Calculated properties

When Na5AmNbP4 in Cc is calculated with r2SCAN, the 6d orbital population per Am atom (occupied states) is 1.9, the 5f orbital population per Am atom (occupied states) is 6.8, the barycentre of the filled part of the Am 5f band referenced to the valence band edge E$_v$ is -0.31 eV, the 4d orbital population per Nb atom (occupied states) is 4.1, the 3p orbital population per P atom (occupied states) is 4.2 and the barycentre of the filled part of the P 3p band referenced to the valence band edge E$_v$ is -2.44 eV.
When IrCu2Zn6 in P-3m1 is calculated with r2SCAN, the 5d orbital population per Ir atom (occupied states) is 8.6, the DOS-weighted average of E − E$_F$ over occupied Ir 5d states is -2.56 eV, the 3d orbital population per Cu atom (occupied states) is 9.8, the DOS-weighted average of E − E$_F$ over occupied Cu 3d states is -3.25 eV, the 3d orbital population per Zn atom (occupied states) is 10 and the DOS-weighted average of E − E$_F$ over occupied Zn 3d states is -7.75 eV.
We ran r²SCAN+rVV10 on Ba$_2$TeS$_4$ in P2$_1$/m and found that its 5p orbital population per Ba atom (occupied states) is 6.0, its barycentre of the filled part of the Ba 5p band referenced to the valence band edge E$_v$ is -12.25 eV, its 5s orbital population per Te atom (occupied states) is 1.8, its barycentre of the filled part of the Te 5s band referenced to the valence band edge E$_v$ is -12.11 eV, its 5p orbital population per Te atom (occupied states) is 3.3 and its 3p orbital population per S atom (occupied states) is 5.0.
We ran r²SCAN+rVV10 on K2Sc2NpS6 in C2/m and found that its 3p orbital population per K atom (occupied states) is 6.0, its barycentre of the filled part of the K 3p band referenced to the valence band edge E$_v$ is -13.27 eV, its 3d orbital population per Sc atom (occupied states) is 1.6, its 6d orbital population per Np atom (occupied states) is 2.4, its 5f orbital population per Np atom (occupied states) is 3.9 and its barycentre of the filled part of the Np 5f band referenced to the valence band edge E$_v$ is -0.54 eV.
We ran r²SCAN+rVV10 on Rb$_2$HgZn$_2$Br$_6$ in P-1 and found that its 4p orbital population per Br atom (occupied states) is 5.7 and its barycentre of the filled part of the Br 4p band referenced to the valence band edge E$_v$ is -1.94 eV.
We ran r2SCAN on Sc$_6$SiP$_2$S$_3$ in C2/m and found that its 3d orbital population per Sc atom (occupied states) is 1.9, its DOS-weighted average of E − E$_F$ over occupied Sc 3d states is -3.28 eV, its 3p orbital population per Si atom (occupied states) is 3.3, its DOS-weighted average of E − E$_F$ over occupied Si 3p states is -2.08 eV, its 3p orbital population per P atom (occupied states) is 4.1 and its DOS-weighted average of E − E$_F$ over occupied P 3p states is -3.45 eV.
When SrNb$_2$O$_3$(PO$_4$)$_2$ in R-3m is calculated with r2SCAN, the 4d orbital population per Nb atom (occupied states) is 2.5, the barycentre of the filled part of the Nb 4d band referenced to the valence band edge E$_v$ is -4.29 eV, the 3p orbital population per P atom (occupied states) is 1.0, the barycentre of the filled part of the P 3p band referenced to the valence band edge E$_v$ is -5.05 eV, the 2p orbital population per O atom (occupied states) is 5.0 and the barycentre of the filled part of the O 2p band referenced to the valence band edge E$_v$ is -2.75 eV.
We ran r2SCAN on NaPrS$_2$ in R-3m and found that its 5d orbital population per Pr atom (occupied states) is 1.8, its 3p orbital population per S atom (occupied states) is 4.9 and its barycentre of the filled part of the S 3p band referenced to the valence band edge E$_v$ is -1.28 eV.
We ran r²SCAN+rVV10 on C$_5$H$_{10}$Cl$_4$N$_3$O$_2$P$_3$ in P-1 and found that its 2p orbital population per O atom (occupied states) is 4.8, its barycentre of the filled part of the O 2p band referenced to the valence band edge E$_v$ is -3.84 eV, its 2p orbital population per N atom (occupied states) is 4.4, its barycentre of the filled part of the N 2p band referenced to the valence band edge E$_v$ is -2.57 eV, its 3p orbital population per Cl atom (occupied states) is 5.2 and its barycentre of the filled part of the Cl 3p band referenced to the valence band edge E$_v$ is -2.60 eV.
We ran r2SCAN on SrSiTeO$_6$ in P-31c and found that its 3p orbital population per Si atom (occupied states) is 0.8, its barycentre of the filled part of the Si 3p band referenced to the valence band edge E$_v$ is -4.22 eV, its 5s orbital population per Te atom (occupied states) is 0.7, its barycentre of the filled part of the Te 5s band referenced to the valence band edge E$_v$ is -9.10 eV, its 5p orbital population per Te atom (occupied states) is 1.3 and its barycentre of the filled part of the Te 5p band referenced to the valence band edge E$_v$ is -4.87 eV.
When Ba2TmCu4O8 in Cmmm, #65 is calculated with r2SCAN, the 5p orbital population per Ba atom (occupied states) is 5.9, the DOS-weighted average of E − E$_F$ over occupied Ba 5p states is -11.40 eV, the 5d orbital population per Tm atom (occupied states) is 1.2, the DOS-weighted average of E − E$_F$ over occupied Tm 5d states is -3.93 eV, the 3d orbital population per Cu atom (occupied states) is 9.2 and the DOS-weighted average of E − E$_F$ over occupied Cu 3d states is -2.88 eV.
When AgAlSe$_2$ in P3m1 is calculated with r2SCAN, the 4d orbital population per Ag atom (occupied states) is 9.9, the barycentre of the filled part of the Ag 4d band referenced to the valence band edge E$_v$ is -3.33 eV, the 3p orbital population per Al atom (occupied states) is 1.7, the 4p orbital population per Se atom (occupied states) is 4.7 and the barycentre of the filled part of the Se 4p band referenced to the valence band edge E$_v$ is -2.74 eV.
When DyFe4Si2 in Pnnm is calculated with r2SCAN, the 5d orbital population per Dy atom (occupied states) is 2.5, the DOS-weighted average of E − E$_F$ over occupied Dy 5d states is -2.73 eV, the 3d orbital population per Fe atom (occupied states) is 6.8, the DOS-weighted average of E − E$_F$ over occupied Fe 3d states is -2.44 eV, the 3p orbital population per Si atom (occupied states) is 3.2 and the DOS-weighted average of E − E$_F$ over occupied Si 3p states is -3.53 eV.
When RbCeGeS$_4$ in P2$_1$/m is calculated with r²SCAN+rVV10, the 4p orbital population per Rb atom (occupied states) is 6.0, the barycentre of the filled part of the Rb 4p band referenced to the valence band edge E$_v$ is -11.27 eV, the 5d orbital population per Ce atom (occupied states) is 1.7, the 4f orbital population per Ce atom (occupied states) is 1.2, the barycentre of the filled part of the Ce 4f band referenced to the valence band edge E$_v$ is -0.26 eV and the 4s orbital population per Ge atom (occupied states) is 1.1.
We ran r²SCAN+U on Ni$_3$Mn$_2$Nb(PO$_4$)$_6$ in P1 and found that its 3d orbital population per Ni atom (occupied states) is 8.1, its barycentre of the filled part of the Ni 3d band referenced to the valence band edge E$_v$ is -2.46 eV, its 3d orbital population per Mn atom (occupied states) is 4.9, its barycentre of the filled part of the Mn 3d band referenced to the valence band edge E$_v$ is -3.90 eV, its 4d orbital population per Nb atom (occupied states) is 2.5 and its barycentre of the filled part of the Nb 4d band referenced to the valence band edge E$_v$ is -5.40 eV.
We ran r2SCAN on GaSi$_{64}$ in P-43m and found that its 4s orbital population per Ga atom (occupied states) is 1.4, its DOS-weighted average of E − E$_F$ over occupied Ga 4s states is -6.02 eV, its 4p orbital population per Ga atom (occupied states) is 1.7, its DOS-weighted average of E − E$_F$ over occupied Ga 4p states is -8.23 eV, its 3p orbital population per Si atom (occupied states) is 2.8 and its DOS-weighted average of E − E$_F$ over occupied Si 3p states is -4.68 eV.
We ran r2SCAN on LaIrPtAl2 in P4/nmm and found that its 5d orbital population per La atom (occupied states) is 2.1, its DOS-weighted average of E − E$_F$ over occupied La 5d states is -2.88 eV, its 4f orbital population per La atom (occupied states) is 0.2, its DOS-weighted average of E − E$_F$ over occupied La 4f states is -2.20 eV, its 5d orbital population per Ir atom (occupied states) is 8.1 and its DOS-weighted average of E − E$_F$ over occupied Ir 5d states is -2.96 eV.
We ran r2SCAN on CrPd$_3$Au$_{12}$ in P4/mmm and found that its 3d orbital population per Cr atom (occupied states) is 4.9, its DOS-weighted average of E − E$_F$ over occupied Cr 3d states is -1.55 eV, its 4d orbital population per Pd atom (occupied states) is 9.5, its DOS-weighted average of E − E$_F$ over occupied Pd 4d states is -2.02 eV, its 5d orbital population per Au atom (occupied states) is 9.7 and its DOS-weighted average of E − E$_F$ over occupied Au 5d states is -4.23 eV.
We ran r2SCAN on Sr3SiO5 in I4/mcm and found that its 3p orbital population per Si atom (occupied states) is 0.9, its barycentre of the filled part of the Si 3p band referenced to the valence band edge E$_v$ is -4.60 eV, its 2p orbital population per O atom (occupied states) is 5.3 and its barycentre of the filled part of the O 2p band referenced to the valence band edge E$_v$ is -2.56 eV.
When MgMn$_3$TiO$_8$ in Cm is calculated with r²SCAN+U, the 3d orbital population per Mn atom (occupied states) is 4.9, the barycentre of the filled part of the Mn 3d band referenced to the valence band edge E$_v$ is -4.08 eV, the 3d orbital population per Ti atom (occupied states) is 1.9, the barycentre of the filled part of the Ti 3d band referenced to the valence band edge E$_v$ is -4.22 eV, the 2p orbital population per O atom (occupied states) is 5.0 and the barycentre of the filled part of the O 2p band referenced to the valence band edge E$_v$ is -3.60 eV.
When LiNO3·3H2O in Cmcm, #63 is calculated with r²SCAN+rVV10, the 2p orbital population per N atom (occupied states) is 1.8, the barycentre of the filled part of the N 2p band referenced to the valence band edge E$_v$ is -7.67 eV, the 1s orbital population per H atom (occupied states) is 0.4, the barycentre of the filled part of the H 1s band referenced to the valence band edge E$_v$ is -6.67 eV, the 2p orbital population per O atom (occupied states) is 4.8 and the barycentre of the filled part of the O 2p band referenced to the valence band edge E$_v$ is -3.26 eV.
We ran r2SCAN on Li$_3$Y$_3$ZrSe$_8$ in R-3m and found that its 4d orbital population per Y atom (occupied states) is 1.8, its 4d orbital population per Zr atom (occupied states) is 2.5, its 4p orbital population per Se atom (occupied states) is 4.8 and its barycentre of the filled part of the Se 4p band referenced to the valence band edge E$_v$ is -1.95 eV.
When Zr$_2$Mo in Fd-3m is calculated with r2SCAN, the 4d orbital population per Zr atom (occupied states) is 3.0, the DOS-weighted average of E − E$_F$ over occupied Zr 4d states is -1.61 eV, the 4d orbital population per Mo atom (occupied states) is 5.4 and the DOS-weighted average of E − E$_F$ over occupied Mo 4d states is -1.81 eV.
We ran r²SCAN+rVV10 on Pb$_2$PuCl$_8$ in C2/m and found that its 6s orbital population per Pb atom (occupied states) is 2.0, its barycentre of the filled part of the Pb 6s band referenced to the valence band edge E$_v$ is -5.93 eV, its 6p orbital population per Pb atom (occupied states) is 1.2, its 6d orbital population per Pu atom (occupied states) is 2.2, its 5f orbital population per Pu atom (occupied states) is 4.9 and its barycentre of the filled part of the Pu 5f band referenced to the valence band edge E$_v$ is -1.20 eV.
When HfCuAgZn in F-43m is calculated with r2SCAN, the 5d orbital population per Hf atom (occupied states) is 3.6, the DOS-weighted average of E − E$_F$ over occupied Hf 5d states is -2.35 eV, the 3d orbital population per Cu atom (occupied states) is 9.7, the DOS-weighted average of E − E$_F$ over occupied Cu 3d states is -3.28 eV, the 4d orbital population per Ag atom (occupied states) is 9.7 and the DOS-weighted average of E − E$_F$ over occupied Ag 4d states is -5.79 eV.
We ran r2SCAN on La3MgIr in P-1 and found that its 5d orbital population per La atom (occupied states) is 2.3, its DOS-weighted average of E − E$_F$ over occupied La 5d states is -1.67 eV, its 4f orbital population per La atom (occupied states) is 0.2, its DOS-weighted average of E − E$_F$ over occupied La 4f states is -1.81 eV, its 5d orbital population per Ir atom (occupied states) is 7.9 and its DOS-weighted average of E − E$_F$ over occupied Ir 5d states is -2.86 eV.
When NbCo$_2$Ru in P4/mmm is calculated with r2SCAN, the 4d orbital population per Nb atom (occupied states) is 4.3, the DOS-weighted average of E − E$_F$ over occupied Nb 4d states is -3.07 eV, the 3d orbital population per Co atom (occupied states) is 7.7, the DOS-weighted average of E − E$_F$ over occupied Co 3d states is -2.54 eV, the 4d orbital population per Ru atom (occupied states) is 7.4 and the DOS-weighted average of E − E$_F$ over occupied Ru 4d states is -2.92 eV.
We ran r2SCAN on Ca2Pt4InSn3 in P-4m2 and found that its 5d orbital population per Pt atom (occupied states) is 9.2, its DOS-weighted average of E − E$_F$ over occupied Pt 5d states is -3.44 eV, its 5s orbital population per In atom (occupied states) is 1.2, its DOS-weighted average of E − E$_F$ over occupied In 5s states is -5.96 eV, its 5p orbital population per In atom (occupied states) is 2.3 and its DOS-weighted average of E − E$_F$ over occupied In 5p states is -3.48 eV.
We ran r²SCAN+rVV10 on C$_{36}$H$_{20}$F$_8$N$_4$O$_8$ in P-1 and found that its 2p orbital population per C atom (occupied states) is 2.5, its barycentre of the filled part of the C 2p band referenced to the valence band edge E$_v$ is -5.29 eV, its 1s orbital population per H atom (occupied states) is 0.6, its barycentre of the filled part of the H 1s band referenced to the valence band edge E$_v$ is -6.32 eV, its 2p orbital population per O atom (occupied states) is 4.7 and its barycentre of the filled part of the O 2p band referenced to the valence band edge E$_v$ is -2.89 eV.
We ran r2SCAN on Sc$_2$Rh$_3$O$_8$ in C2/m and found that its 3d orbital population per Sc atom (occupied states) is 1.1, its DOS-weighted average of E − E$_F$ over occupied Sc 3d states is -4.28 eV, its 4d orbital population per Rh atom (occupied states) is 7.2, its DOS-weighted average of E − E$_F$ over occupied Rh 4d states is -2.86 eV, its 2p orbital population per O atom (occupied states) is 4.9 and its DOS-weighted average of E − E$_F$ over occupied O 2p states is -4.39 eV.
When ZrCuSn in Pnma is calculated with r2SCAN, the 4d orbital population per Zr atom (occupied states) is 3.2, the DOS-weighted average of E − E$_F$ over occupied Zr 4d states is -2.05 eV, the 3d orbital population per Cu atom (occupied states) is 9.7, the DOS-weighted average of E − E$_F$ over occupied Cu 3d states is -3.60 eV, the 5s orbital population per Sn atom (occupied states) is 1.3 and the DOS-weighted average of E − E$_F$ over occupied Sn 5s states is -8.40 eV.
When La$_8$In$_3$Sn in Pmmn is calculated with r2SCAN, the 5d orbital population per La atom (occupied states) is 2.2, the DOS-weighted average of E − E$_F$ over occupied La 5d states is -1.24 eV, the 4f orbital population per La atom (occupied states) is 0.1, the DOS-weighted average of E − E$_F$ over occupied La 4f states is -0.82 eV, the 5s orbital population per In atom (occupied states) is 1.2 and the DOS-weighted average of E − E$_F$ over occupied In 5s states is -5.15 eV.